* rhombohedral ordered In₀.₅Ga₀.₅P₀.₅Sb₀.₅(112̄0) slab [R3m], 6.4 Å thin film: PBE valence band maximum below the vacuum level 4.9 eV
* orthorhombic NbW₂MoSe₈ [Imm2]: optB88-vdW formation energy per atom -0.6 eV atom⁻¹
* tetragonal SnSi₂(110) slab [I4/mmm], 7.1 Å thin film: PW91+SOC vacuum work function 3.9 eV
* trigonal WHfSTe₃ [P3m1], In replacing Hf, 1 in every 4 substituted: PET-MAD-S 1.6 (machine-learned potential) (remark: doubtful: it includes the strain energy of another functional's geometry) energy of substitution 2.8 eV
* cubic Ca₃CTe [Pm3̄m]: PBE formation energy per atom -0.6 eV atom⁻¹
* face-centered cubic palladium, neutral C in an interstitial position, 27-atom simulation cell, with respect to the elemental phases: LDA energy of formation 0.6 eV
* orthorhombic RbHg₂(100) slab [Imma], 8.0 Å thin film: PBE N(E) within ~0.2 eV of EF 0.398 states/eV per atom
* trigonal Rb₂Pb₂Sn₂O₇ [P3̄]: PBE (remark: doubtful) hole eff. mass (directional harmonic avg.) 2.942 m0
* rhombohedral ZrNbC₂ [R3̄m]: PBE lattice constant a 3.236 Å, c-axis length 15.91 Å, theoretical density 7.186 g/cm3, average distance from each atom to its closest neighbor 2.274 Å, shortest interatomic distance d_min 2.256 Å
* TiSiC2 [R3m], neutral Ti vacancy, 28-atom cell, from the pure elements: PBEsol energy of formation 7.7 eV
* 2H-MoS2 [P63/mmc], As substituting for S, under +2% of biaxial strain in the (0001) plane, 6.25% As: GFN1-xTB (tight binding) theoretical maximum bandgap in the neighbourhood of the Fermi energy 0.876 eV, theoretical E_gap (HOMO-LUMO) 0.000 eV
* Hf3ZrTi2N6 [Pm]: PBE (remark: doubtful: it includes the strain energy of another functional's geometry) energy of mixing ΔE_mix (reference states: HfTiN₂ and HfZrN₂, both in space group P2/m) 10.06 meV atom⁻¹